Experimentally, Zr3N4 (cubic (c-Zr3N4), I-43d) has a band gap of 1.6 eV and a density of 7.15 g/cm³. When Zr3N4 (Fd-3m) is calculated with HSE, the calculated minimum direct band gap is 1.76 eV, the D_calc is 5.81 g cm⁻³ and the energy above the lowest-energy combination of other phases is 43 meV atom⁻¹.

We ran r²SCAN on Zr₁₃Tc₂ (I4/m, No. 87) and found that its average volume per atom is 22 Å³ per atom.